DFT results

ωB97M-V/SMD//B3LYP-D4 gives the 2nd TS for Ge-O cleavage with HF2⁻(aq) as the etching species and the GeF3-OGe(OH)3 cluster standing in for GeO2 (3 further explicit waters, etchant at 1 mol/L, associative path; at this point: Ge-O forms) a Wiberg index of the scissile Ge–O bond to the leaving group of 0.69, an intrinsic atomic orbital partial charge on the central germanium atom of 1.90 e, a leaving O atom charge (IAO) of -0.92 e and a Wiberg bond index (WBI) for the incipient Ge–O bond of 0.04. TASK on r2SCAN geometries gives the (111) CTB in CdTe in F-43m (rotational twin, 3% compressive strain normal to the plane, including the work against the corresponding constant stress, periodic images 36 Å apart) (remark: not checked against measurements; a shift away from the gap comes only from the repetition) a theoretical narrowing of the energy gap Eg of -0.013 eV, a ΔE_VBM (E_VBM minus that of the perfect crystal) of -0.005 eV and a CBM shift relative to the perfect crystal of 0.008 eV. r2SCAN+rVV10 gives the polar Pca2₁ phase of ZrO2 with 12.5 cat.% Te (unstressed, a single quasi-random Zr28Te4O64 supercell, uniform P reversal in which polar and spacer layers trade places) an average anion displacement relative to the cations of 0.534 Å and an effective charge per anion over the polarization reversal path of -1.78 e. r2SCAN predicts that N on the O site in InGaZnO4 in P2/m (with an ordered cation distribution, O site with local environment 2 Ga + 2 Zn, mean neighbour distance 1.99 Å, net spin moment 2 μB when the charge is +1 and 1 μB when it is 0, in a metastable geometry when it is 0) (remark: one charge is never the lowest (negative U); such values missed their lab check) has an effective phonon energy ħΩ in charge state +1, along the +1/0 configuration coordinate of 29 meV, a Franck–Condon energy EFC in final charge state 0, from the ground-state geometry of initial charge state +1 of 0.60 eV, a SHR in charge state 0, from the geometry of charge state +1 of 14, an effective phonon energy ħΩ in charge state 0, along the +1/0 configuration coordinate of 32 meV and an emission linewidth at 0 K for electron capture by the +1 charge state of 0.41 eV. r2SCAN+rVV10 predicts that the band of the antisymmetric deformation of CH3 bonded to N (the higher in wavenumber of 2 such; 3 modes per cell) at the reacting site after the step O-H* + Hf(NEtMe)4 → O-Hf(NEtMe)3* + HNEtMe on silicon (100)-(2×1) surface with one OH group and one hydrogen atom per dimer and the groups lined up on one side of the row (lateral cell size 1.2 nm²) (remark: the product may have lower forms) has a position of the band's lowest-lying mode in the harmonic approximation of 1498 cm-1 and a highest harmonic frequency in the band of 1504 cm-1. r2SCAN on r2SCAN+rVV10 geometries predicts that a C atom (in C8H12Pt; bonded to H, 2 C and Pt) of reacted Pt(MeCp)Me3 (split into C8H12Pt (on Al and Ru), CH3 (on Al and Ru) and H (on Ru)) on bare, unpassivated (110) RuAl (surface coverage 1.00 nm⁻²) (remark: other products may be lower) has an atoms-in-molecules (AIM) charge on C in the ground state of -0.11 e, an atoms-in-molecules (AIM) charge on C with the core vacancy present and its charge counted of -1.15 e and a change in adsorbate Bader electron population from the ground state to the core-hole state (overestimates electron transfer) of 0.87. transition-state theory on HSE06-D3(BJ)//r2SCAN+rVV10 with a ωB97M-V cluster correction predicts that the etch step (*Ge)2(*GeH)GeF + H2O(g) → (*Ge)2GeF(OH) + *GeH2 (H2O breaking the Ge-Ge dimer bond) on (2×1)-reconstructed Ge(100) surface with each dimer atom capped by a single H (periodic slab with a lateral area of 1.28 nm²) (remark: r2SCAN+rVV10 missed its lab check on barriers) has a log₁₀ of the barrier-crossing rate (s⁻¹ per free site) from the gas phase at 25 °C and 1 Torr of -11.7, a log₁₀ of the barrier-crossing rate (s⁻¹ per free site) from the gas phase at 250 °C and 1 Torr of -5.6, a log₁₀ of the barrier-crossing rate (s⁻¹ per free site) from the gas phase at 600 °C and 1 Torr of -2.3, a log10(k/s⁻¹) for barrier crossing from the adsorbed state at 25 °C of -7.2, a log10(k/s⁻¹) for barrier crossing from the adsorbed state at 250 °C of 0.8 and a log10(k/s⁻¹) for barrier crossing from the adsorbed state at 600 °C of 5.1. LAK on r2SCAN+rVV10 geometries gives 2H-MoSe2 (P63/mmc) with Ta on 12.5% of the Mo sites (2.0×10²¹ cm⁻³) (bulk layered crystal, periodic array of neutral dopants, at the undoped r2SCAN+rVV10 lattice, no spin-orbit coupling) (remark: the same calculation in HSE06 missed its lab check; the sampled k-points may miss some valleys) a hole optical effective mass (undoped host, same hole concentration, jellium background) of 1.07 m_e and an unscreened plasma energy Ep of the host crystal with the same hole density compensated by jellium instead of dopant ions of 1.61 eV. PBE0-D3(BJ)//ωB97X-D3(BJ) gives gas-phase dissociative attachment (e + CHF2CF2CHF2 → F + CHF2CF2CHF⁻, anion made up of weakly associated fragments) (parent molecule: 1,1,2,2,3,3-hexafluoropropane) (remark: not checked against measurements) a thermochemical threshold at 0 K of 2.46 eV. HSE06 predicts that V_O defect in amorphous In-Ga oxide, In/Ga = 2/1 (average of all samples) (remark: a learned potential made the glass; not checked against measurements) has a long-range migration barrier from the lowest-energy site, charge state +2 of 1.33 eV. HSE06 predicts that a complex of Hf on the Si site and a H interstitial defect in α-quartz SiO2 in P3221 (charge 0, spin 1/2, about C1 symmetry, nucleus: O with 1 Si at 1.60 Å and 1 Hf at 1.92 Å, 2.3 Å from the atom with the most spin) (remark: this charge is never the stable one) has a net p-electron spin within the atom's projector augmented-wave sphere of 0.031 electrons. rev-vdW-DF2//r2SCAN+rVV10 gives the reaction Ru(PhEt)(Et-chd) → Ru(PhEt)* + Et-chd* (Ru(PhEt)(Et-chd) = (1-ethyl-1,4-cyclohexadiene)(ethylbenzene)ruthenium) at a full inhibitor layer of (dimethylamino)trimethylsilane (bound by SiMe3(NMe2) → SiC5H14N* + ½ H2; 1.9 per nm²) on bare Ru(0001) (1.57 nm² cell) (remark: not checked against measurements; from a constrained structure, not a true saddle; the inhibitors move aside, over an unknown barrier) a transition-state energy relative to the separated reactants of 2.37 eV, an activation energy Ea referenced to the adsorbed state of 2.56 eV and a shift of the transition-state energy by the inhibitor, inhibited less uninhibited surface, each at its best site of 4.03 eV. ωB97X-D3(BJ) predicts that gaseous MoH(cyclo[NSiH2NHSiH2])(MeCp)(CO)(NO) has a permanent electric dipole moment (μ) of 3.53 D. ωB97M-V//ωB97X-D3(BJ) gives the gas-phase dissociative electron attachment e⁻ + SiMe2(NiPr2) → SiMe2 + NiPr2⁻ (remark: not checked against measurements) a thermochemical threshold at 0 K of 1.93 eV. B3LYP-D4/C-PCM gives the second intermediate in the aqueous cleavage of the Si-N bond of SiF3-NHSiH3 (a cluster model of silicon nitride) by HF2⁻ (3 further explicit waters, etchant at 1 mol/L, associative path; at this point: adduct) a Si–N_LG distance (LG: leaving group) of 1.816 Å. transition-state theory on HSE06-D3(BJ)//r2SCAN+rVV10 predicts that the reaction NH3(g) + CH3* → NH2* + CH4(g) (exchange with a surface group; the molecule's H atom bonds to the surface group's C atom, and the rest of the molecule stays on the surface) at a surface Ga atom on H-terminated GaN(0001) apart from the reaction site (θ_H = 0.75 ML, neighbouring Ga site occupied by H, cell area 1.05 nm²) (remark: not checked against measurements) has a log10 r (r in s⁻¹ per free site), from the gas phase at 1 Torr and 700 °C of 3.8, a log10 r (r in s⁻¹ per free site), from the gas phase at 1 Torr and 900 °C of 3.5, a log10 r (r in s⁻¹ per free site), from the gas phase at 1 Torr and 1100 °C of 3.3, a log10(k/s⁻¹) from the adsorbed state at 700 °C of 5.6, a log10(k/s⁻¹) from the adsorbed state at 900 °C of 6.8 and a log10(k/s⁻¹) from the adsorbed state at 1100 °C of 7.8. transition-state theory on optB88-vdW//r2SCAN+rVV10 predicts that the reaction [C4H12NSi]* + Hf(NMe2)4 → NMe2* + [C4H12NSi]Hf(NMe2)3* (Hf(NMe2)4 = tetrakis(dimethylamido)hafnium) at a full inhibitor layer of (dimethylamino)trimethylsilane (bound by SiMe3(NMe2) → SiC4H12N* + CH3*; 0.9 per nm²) on bare noncrystalline Al2O3 (A = 1.11 nm², P = 10 Pa) (remark: not checked against measurements; a higher saddle may lie on the way; an unconfirmed saddle; one patch of a glass that a learned potential made; with estimated vibrations) has an Arrhenius activation energy of the reaction from the adsorbed state at 250 °C of 1.18 eV, a decadic logarithm of the rate coefficient in s⁻¹ for reaction out of the adsorbed state at 250 °C of -0.7, a log10 kr (reverse reaction, kr in s⁻¹) at 250 °C of 4.0 and a log10 of the site-normalized forward reaction rate in s⁻¹ at 250 °C, treating the reaction as irreversible of -3.2. r2SCAN+rVV10 predicts that (ethylcyclopentadienyl)(pyrrolyl)ruthenium adsorbed on bare C54-TiSi2(001) (1.57 nm² cell) (remark: the adsorbed molecule has a nearly broken bond; the slab has a lower form) has a dipole moment change per cell upon adsorption (positive end outward = positive) of 0.41 e Å, a Φ(with adsorbate) − Φ(without adsorbate) of -0.50 eV, a zero-point correction to the adsorption energy, ΔE_ZPE of -0.01 eV and an adsorption entropy from harmonic vibrational frequencies at 250 °C and 1 bar of -204 J/(mol K). HSE06-D3(BJ)//r2SCAN+rVV10 gives the etch step *OH + *OH → *O + H2O(g) (H2O forming from OH and a neighbouring OH; once the site has reacted with 2 HCl) on MgO(100) (clean surface) (periodic slab with a lateral area of 1.41 nm²) (remark: not checked against measurements; a higher saddle may lie on the way; the initial surface may have a lower form; the saddle covers only a later part of the step) a reaction barrier height of 2.19 eV. RPBE//rev-vdW-DF2 predicts that Me-amd* + CH3OH* → HMe-amd* + CH3O* on the Ni(111) surface (HMe-amd: N,N'-dimethylacetamidine, Me-amd: N,N'-dimethylacetamidinate) (remark: not checked against measurements) has a reaction energy with each species adsorbed separately of 0.16 eV. PBE0-D3(BJ)//ωB97X-D3(BJ) gives the gas-phase dissociative ionization e⁻ + ZnMe2(NCMe) → ZnMe2⁺ + MeCN + 2 e⁻ (NCMe: acetonitrile) (remark: not checked against measurements) a thermochemical threshold at 0 K of 8.96 eV. RPBE on rev-vdW-DF2 geometries gives one Bi atom on free-standing monolayer 1H-TaS2 with two S vacancies, one in each face and as close as they can be (remark: not checked against measurements) a permeation barrier across the sheet, referenced to the landing site of 2.45 eV. harmonic transition-state theory on r2SCAN+rVV10//rev-vdW-DF2 predicts that the PF(a) → F(a) + P(a) dissociation step on the Si-terminated NiSi2(111) facet (remark: the same calculation in rev-vdW-DF2 missed its lab check on barriers) has a base-10 logarithm of the forward reaction rate constant in s⁻¹ at 200 °C of 7.4, a base-10 logarithm of the forward reaction rate constant in s⁻¹ at 300 °C of 8.4, a base-10 logarithm of the forward reaction rate constant in s⁻¹ at 400 °C of 9.1 and a log10 of the backward rate constant in site⁻¹ s⁻¹ at 300 °C and unit coverages of -8.3. PBEsol (partly with r2SCAN force constants) + T-matrix and Boltzmann transport gives Mn on the Si site in zinc-blende SiC (charge state +1, 2 unpaired electrons, free-carrier scattering neglected, defect concentration 1 × 10²⁰ cm⁻³) (remark: the same calculation in r2SCAN missed its lab check on dopants that give free carriers; the defect's scattering is probably a little low; leaves out scattering by the defect's spin or reorientation; from a small supercell, whose images affect the defect strongly) an average defect scattering rate of 2 THz phonons from the force-constant difference alone of 0.081 ns⁻¹, an average defect scattering rate of 3 THz phonons from the force-constant difference alone of 0.43 ns⁻¹, an average defect scattering rate of 4 THz phonons from the force-constant difference alone of 1.4 ns⁻¹, an average defect scattering rate of 6 THz phonons from the force-constant difference alone of 7.2 ns⁻¹, an average defect scattering rate of 8 THz phonons from the force-constant difference alone of 42 ns⁻¹ and an average defect scattering rate of 12 THz phonons from the force-constant difference alone of 46 ns⁻¹.